Computed values

| crystal | symmetry | functional | result |
|---|---|---|---|
| VS$_2$ | P6$_3$mc, hexagonal | r2SCAN+rVV10 | convex hull distance ΔE$_{hull}$ 13 meV per atom; cohesion energy 4.75 eV per atom; volumetric mass density 3.62 g/cm3 |
| BaSbF$_5$ | Pbcm, orthorhombic | DFT (r2SCAN) | convex hull distance ΔE$_{hull}$ 0.0 meV per atom; cohesion energy 4.56 eV per atom; volumetric mass density 4.79 g/cm3; energy of formation including the spin-orbit interaction -3.268 eV per atom |